DFT results

Pb2O3 (R-3) / r²SCAN / ΔEf: -1.08 eV per atom [expt.: Pb2O3 (P21/c): formation enthalpy = -491.7 kJ/mol, or -1.019 eV/atom (298 K)]
pyrargyrite (Ag3SbS3) (R3c) / r²SCAN / ΔEf: -0.21 eV per atom [expt.: formation enthalpy = -141 kJ/mol (298 K, EMF)]
tetragonal SrAgInF6 (P42nm) / r²SCAN / ΔEf: -2.88 eV per atom
rhombohedral Sr3IrO6 (R-3) / r²SCAN / ΔEf: -2.27 eV per atom
CaP2N4 (Cc) / r²SCAN / ΔEf: -0.97 eV per atom
triclinic LiC2HO4·H2O (P1) / r2SCAN+rVV10 / ΔEf: -1.33 eV per atom
rhombohedral CrMoO3 (R-3) / r2SCAN+U / ΔEf: -2.15 eV per atom
orthorhombic BaAsF5 (Pbcm) / r²SCAN / ΔEf: -3.09 eV per atom
MgZr2O5 (Cmcm) / r²SCAN / ΔEf: -3.50 eV per atom
Ge3AsP2 (C2/m) / r2SCAN+rVV10 / ΔEf: -0.03 eV per atom
RuBr3 (P63/mcm) / r2SCAN+rVV10 / ΔEf: -0.40 eV per atom [expt.: RuBr3 (phase not stated): formation enthalpy = -138 kJ/mol (298.15 K)]
2H-LiNbS2 (P63/mmc) / r²SCAN / ΔEf: -1.50 eV per atom
ZnS2 (Pa-3) / r²SCAN / ΔEf: -0.51 eV per atom
Co2Mn3O8 (Pmn21) / r2SCAN+U / ΔEf: -1.72 eV per atom
SrFe2OS2 (Pmmn) / r²SCAN / ΔEf: -1.49 eV per atom
TbFe3(BO3)4 (R32) / r2SCAN+U / ΔEf: -2.50 eV per atom
Sr2B5O9Cl (Pnn2) / r²SCAN / ΔEf: -2.87 eV per atom
MgCd3Te4 (Amm2) / r2SCAN+rVV10 / ΔEf: -0.64 eV per atom
LiCaAlF6 (LiCAF) / r²SCAN / ΔEf: -3.87 eV per atom
trigonal Sr2MgH6 (P-3m1) / r²SCAN / ΔEf: -0.54 eV per atom
elpasolite Cs2NaLaBr6 (Fm-3m) / r2SCAN+rVV10 / ΔEf: -2.11 eV per atom
cubic MnInCr4S8 (F-43m) / r²SCAN / ΔEf: -1.02 eV per atom
rhombohedral PtS2 (R-3m) / r2SCAN+rVV10 / ΔEf: -0.43 eV per atom [expt.: PtS2 (P-3m1): formation enthalpy = -108.8 kJ/mol]
CaFe2O4-type BaDy2S4 / r2SCAN+rVV10 / ΔEf: -2.51 eV per atom
monoclinic ordered Ba1.5Sr0.5NF (Cm) / r²SCAN / ΔEf: -1.99 eV per atom
AgZnPS4 (Pna21) / r²SCAN / ΔEf: -0.47 eV per atom
monoclinic Zn2Mn3O8 (C2/m) / r2SCAN+U / ΔEf: -1.83 eV per atom
monoclinic CaO2 (C2/c) / r²SCAN / ΔEf: -2.16 eV per atom [expt.: CaO2 (CaC2 type, I4/mmm): formation enthalpy = -157.5 kcal/mol (298 K)]
Sr2InOsO6 (P21/c) / r²SCAN / ΔEf: -2.23 eV per atom
rhombohedral Zn2Fe3CrO8 (R-3m) / r2SCAN+U / ΔEf: -1.84 eV per atom
perovskite MnTiO3 / r2SCAN+U / ΔEf: -2.79 eV per atom [expt.: MnTiO3 (pyrophanite, R-3): formation enthalpy = -1358.6 kJ/mol, or -2.8162 eV/atom (298.15 K)]
Ce2SeF4 (R-3m) / r2SCAN+U / ΔEf: -3.98 eV per atom